Within rev-vdW-DF2//r2SCAN+rVV10, the reaction MoO2Cl2 → MoO2Cl* + Cl* at a full inhibitor layer of (dimethylamino)trimethylsilane (bound by SiMe3(NMe2) → SiC5H14N* + ½ H2; 1.9 per nm²) on pristine Cu(110) (1.08 nm² supercell) (remark: not checked against measurements; the top may be a constrained point on the way into the layer) is found to have a transition-state energy (relative to the separated reactants) of 0.16 eV.

The reaction CCTBA → Co2(CO)5(C6H10)* + CO (CCTBA = dicobalt hexacarbonyl tert-butylacetylene) at a full inhibitor layer of (dimethylamino)trimethylsilane (bound by SiMe3(NMe2) + H* → SiC3H9* + C2H7N; 2.8 per nm²), less one molecule per cell, on amorphous SiO2 film surface with an areal OH density of 4.1/nm² (1.45 nm² supercell) was studied in ωB97M-V//r2SCAN+rVV10 (remark: not checked against measurements; from a constrained structure, not a true saddle; its electronic state is in doubt; one patch of a glass that a learned potential made; the slab has a lower form), where its transition-state energy (relative to the separated reactants) equals 0.41 eV, its activation barrier (from the adsorbed state) equals 1.35 eV and its shift of the transition-state energy by the inhibitor (inhibited less uninhibited surface, each at its best site) equals 0.09 eV.